DFT results

At the HSE06 level, isolated Pd adatom on an unsupported 1T-SnSe2 monolayer (remark: the adatom has sunk in, nearly as a split interstitial; not checked against measurements) shows a binding energy of the free neutral atom to the sheet (positive if bound) of 2.95 eV.

At the rev-vdW-DF2 level, intralayer interstitial Al in free-standing monolayer MoSe2 (2H phase) (remark: the same atoms are lower as another defect; not checked against measurements) shows a binding energy of the free neutral atom to the sheet (positive if bound) of -0.43 eV.

According to r2SCAN+rVV10, interstitial Si inside the layer in free-standing monolayer WSi2N4 (remark: the same atoms are lower as another defect; not checked against measurements) has a binding energy of the free neutral atom to the sheet (positive if bound) of -3.96 eV.

At the rev-vdW-DF2 level, an adatom of Ni on free-standing monolayer WS2 (2H) under 2% biaxial tension (remark: not checked against measurements) shows a binding energy of the free neutral atom to the sheet (positive if bound) of 3.24 eV.

At the HSE06 level, interstitial B inside the layer in free-standing monolayer 1T-SnS2 (remark: depends on the cell's size; not checked against measurements) shows a binding energy of the free neutral atom to the sheet (positive if bound) of 4.96 eV.

At the r2SCAN+rVV10 level, freestanding 2H-WSe2 (monolayer, 4% biaxial tensile strain) with one adsorbed W atom (remark: the adatom has sunk in, nearly as a split interstitial; the same atoms are lower as another defect; not checked against measurements) shows a binding energy of the free neutral atom to the sheet (positive if bound) of 2.96 eV.

At the rev-vdW-DF2 level, an intralayer N interstitial in free-standing monolayer InSe (remark: not checked against measurements) shows a binding energy of the free neutral atom to the sheet (positive if bound) of 2.47 eV.

According to rev-vdW-DF2, Au adatom on a freestanding TiS3 monolayer (remark: depends on the cell's size; a carrier spreads over the cell; not checked against measurements) has a binding energy of the free neutral atom to the sheet (positive if bound) of 1.56 eV.

At the HSE06 level, F_ad on free-standing 1L 2H-MoS2 at ε_biax = −2% (remark: not checked against measurements) shows a binding energy of the free neutral atom to the sheet (positive if bound) of 1.00 eV.

According to r2SCAN+rVV10, one Ni adatom on the Se-terminated face of free-standing Janus MoSSe monolayer (2H phase) (remark: not checked against measurements) has a binding energy of the free neutral atom to the sheet (positive if bound) of 2.74 eV.